Computed values

When a (101) slab of Ni₂SiY (Pnma, no. 62) (terminated by Y over Y and Si) is calculated with r2SCAN, the work function Φ is 2.91 eV.
When the (110) surface of HfTaSn (I4/mmm) (ending in half a plane of Ta over HfSn) is calculated with r2SCAN, the work function Φ is 3.92 eV.
When a (0001) slab of CGaZr₂ (R3̄m, no. 166) (terminated by Ga over Zr) is calculated with r2SCAN, the work function Φ is 4.45 eV.
When a (110) slab of B₂Ti₃ (P4/mbm, no. 127) (terminated by Ti over B) is calculated with r2SCAN, the work function Φ is 3.60 eV.
We ran r2SCAN on a (111) slab of CoIrP (F4̄3m, no. 216) (terminated by Co over P) and found that its work function Φ is 4.28 eV.
When a (011) slab of AuCaSi (Imm2, no. 44) (terminated by Au over Ca) is calculated with r2SCAN, the work function Φ is 2.75 eV.
When a (0001) slab of C₄MoTi₃ (R3̄m, no. 166) (terminated by half a plane of Mo over C) is calculated with r2SCAN, the work function Φ is 3.26 eV.
We ran r2SCAN on a (101) slab of CeCo₂Ge₂ (I4/mmm, no. 139) (terminated by Co over Ge) and found that its work function Φ is 4.80 eV.
When a (010) slab of AlB₄Cr₃ (Pmmm, no. 47) (terminated by CrAlB₂ over Cr₂B₂) is calculated with r2SCAN, the work function Φ is 4.61 eV.
We ran r2SCAN on a (210) slab of B₂Rh₅Sc₂Zn (P4/mbm, no. 127) (terminated by Rh₂B₂ over Rh) and found that its work function Φ is 4.73 eV.
We ran r2SCAN on a (0001) slab of Mg₂Ni₉Y (R3̄m, no. 166) (terminated by Ni over Mg) and found that its work function Φ is 3.62 eV.
When a (001) slab of B₂CrMg₂Rh₅ (P4/mbm, no. 127) (terminated by half a plane of Mg₂CrB₂ over 5 Rh) is calculated with r2SCAN, the work function Φ is 3.80 eV.
When a (311) slab of C15 LuRh₂ (terminated by half a plane of Rh over Lu) is calculated with r2SCAN, the work function Φ is 3.98 eV.
When a (101̄1) slab of thallium molybdenum purple bronze (Mo₆O₁₇Tl) (terminated by Mo over O) is calculated with r2SCAN, the work function Φ is 5.67 eV.
We ran r2SCAN on the (100) surface of Lu2Ta2O7 (Fd-3m) (ending in 2 O (out of 5 O) over O) and found that its work function Φ is 4.56 eV.
We ran r2SCAN on the (0001) surface of InTaSe2 (P-6m2) (ending in In over Se) and found that its work function Φ is 3.75 eV.